hydroxylated α-Al<sub>2</sub>O<sub>3</sub>(0001) surface with 5.1 terminal and 5.1 bridging OH groups per nm², C atom (in C3H9Si; bonded to 3 H and Si; one of 3 alike) of the adsorbed product of the step O-H* + SiMe3(NMe2) → O-SiMe3* + HNMe2, θ = 0.73 nm⁻²; r2SCAN on r2SCAN+rVV10 geometries (remark: the product may have lower forms); C Bader charge (ground state): -0.74 e; final-state Bader charge of C, including the core-hole charge: -1.39 e; change in adsorbate Bader electron population from the ground state to the core-hole state (overestimates electron transfer): 0.07; range of initial-state C 1s core-level shifts among like atoms (max − min): 0.41 eV
Hf [P6<sub>3</sub>/mmc], Pt diffusion by exchange with a vacancy, substitutional on the Hf site, paired with V_Hf; PBEsol on r2SCAN geometries (remark: not checked against measurements); migration energy in the (001) plane: 0.87 eV; upper limit on the migration energy for diffusion in all three dimensions: 0.92 eV; E<sub>saddle</sub>,max (solute hops) − E<sub>min</sub> (solute–vacancy pair): 0.87 eV; solute–vacancy binding energy (positive = attractive): 0.09 eV
H-transfer step from adsorbed HCN to the Rh(100) surface, HCN* → CN* + H*; RPBE//rev-vdW-DF2; activation energy from the adsorbed reactant: 0.66 eV; E<sub>TS</sub> − E(gas-phase reactant): -0.74 eV
Ge(111), with one H on each top Ge atom, after replacing 0.8 H per nm² by Cl, 1.25 nm² cell; r2SCAN+rVV10; mean net atomic charge (Bader) before modification, surface Ge that gains 1 added Cl neighbours: 0.31 e; q_Ge from Bader analysis, averaged over surface Ge with 1 bonded added Cl, after modification: 0.45 e; average initial length of the Ge–Ge back bonds left unbroken by the modification, for surface Ge atoms that bond to 1 added Cl: 2.438 Å; average length of the unbroken Ge–Ge back bonds after surface modification, for surface Ge atoms with 1 added Cl attached: 2.441 Å
In-Ga-O in the amorphous phase (In:Ga at. ratio 3:1), Ga atom (bonded to 4 O at 1.81 to 1.86 Å) (the highest in coupling of 3 such), defect-free, melt-quenched sample 7; r2SCAN (remark: such values missed their lab check; a learned potential made the glass); C_Q (e²qQ/h) of ⁷¹Ga: 12.1 MHz; η<sub>Q</sub>: 0.73
Si(CH<sub>3</sub>)<sub>2</sub>(OH)–OSi(OH)<sub>3</sub> + HF<sub>2</sub>⁻(aq) (Si–O cleavage, low-k SiCOH cluster model), 1 M etchant, 3 more waters treated explicitly, associative channel; B3LYP-D4/C-PCM (remark: this method missed its lab check; a lower path may exist; rough, as its top isn't a saddle); ΔG(lower → upper point) at T = 25 °C using the barrier-determining pair from ωB97M-V: 79.7 kJ mol⁻¹
SiH<sub>3</sub>N(CH<sub>3</sub>)<sub>2</sub>* → SiH<sub>2</sub>N(CH<sub>3</sub>)<sub>2</sub>* + H* on Co/Si-terminated CoSi(100) with 4.3 preadsorbed PF<sub>3</sub> per nm², A = 1.17 nm²; harmonic transition-state theory on r2SCAN+rVV10//rev-vdW-DF2 (remark: the same calculation in rev-vdW-DF2 missed its lab check on clean surfaces' barriers; the slab's lower magnetic state isn't used; may be too fast, as any rise to the separated fragments isn't counted); log10 of the reactive sticking coefficient at 300 °C, neglecting site blocking by the layer: 0.0
AlSc [Pm-3m], Fe substitutional on Al; RPBE on r2SCAN geometries; local magnetic moment on Fe: 1.82 Bohr magnetons
adsorbate-free W (110) facet, Si atom (bonded to 2 H and 2 I, and to 4 W of the surface) of intact adsorbed SiH2I2, θ = 0.88 nm⁻²; r2SCAN+rVV10 (remark: at best metastable, as a reacted form is lower); bond length d(Si-H): 1.69 Å; bond length d(Si-I): 2.62 Å; shortest Si(adsorbate)–W(surface) bond length: 2.47 Å; max. Si-W bond length (adsorbate-substrate): 2.88 Å; vertical distance above the highest heavy atom of the adsorbate-free surface: 1.8 Å
C [Fd-3m], substitutional Ni, charge -2, spin 1, about C3v symmetry, nucleus: C with 4 C at 1.52 to 1.55 Å, 3.97 Å from the atom with the most spin, mean of 3 alike; HSE06; isotropic ¹³C hyperfine coupling constant: 5.27 MHz; axial component b of the carbon-13 hyperfine tensor (A∥ = a + 2b): 0.65 MHz; spin density integrated over the atom's Voronoi cell: 0.009 electrons; PAW-sphere s spin population of the atom: 0.002 electrons; p-orbital spin population in the atom's PAW sphere: 0.005 electrons
N in-diffusion at Si-terminated PtSi(011), a, b, c labelled so that b < a < c, 1.3 N atoms per square nanometre, from the lowest-energy site no deeper than 2.37 Å to the lowest-energy site between 2.37 and 4.73 Å deep; rev-vdW-DF2 + harmonic transition-state theory (remark: not checked against measurements; a whole plane shifted sideways, so it may depend on the slab's size); lg(k/s⁻¹) at 200 °C: -0.1; lg(k/s⁻¹) at 300 °C: 2.2; lg(k/s⁻¹) at 400 °C: 3.8
sinoite (N<sub>2</sub>OSi<sub>2</sub>), defect pair of an Al substitutional on Si and a N antisite on the O site, charge 0, spin 1, about C1 symmetry, nucleus: O with 2 Si at 1.62 to 1.63 Å, 5.16 Å from the atom with the most spin; HSE06; smallest-magnitude principal value of the ¹⁷O hyperfine tensor: -0.95 MHz; ¹⁷O A-tensor eigenvalue of intermediate magnitude: -1.01 MHz; ¹⁷O principal hyperfine coupling constant (largest in magnitude): -1.74 MHz; core correction A<sub>1c</sub> to the ¹⁷O Fermi-contact hyperfine coupling: 0.14 MHz